W((CH3)3CN)2(N(CH3)2)2 adsorbed on Si-terminated tetragonal WSi2(112) by rev-vdW-DF2 => minimum bond length from adsorbed-species tungsten to surface silicon 3.08 Å, shortest bond between an W atom of the adsorbate and an W atom of the surface 3.22 Å, minimum bond length from adsorbed-species nitrogen to surface silicon 1.87 Å, d_C–C of the adsorbed species 1.54 Å, longest intra-adsorbate W-N bond length 2.27 Å, longest intra-adsorbate C-N bond length 1.49 Å